Simulation summary

Compound & System & Functional & Result \\
\hline
WCl2 adsorbed on W(110) & - & rev-vdW-DF2 & net Bader charge of the adsorbate -0.64 e; change in work function due to adsorption of one adsorbate per 1.14 nm² -0.27 eV; highest-frequency harmonic mode of the adsorbate 323 cm-1 \\
adsorbed C2H4 on Rh(111) with preadsorbed CH at 4.0 per nm² & A = 1.01 nm² & rev-vdW-DF2 & net Bader charge of the adsorbate -0.04 e; ΔWF on adsorption -0.36 eV; highest-frequency harmonic mode of the adsorbate 3108 cm-1 \\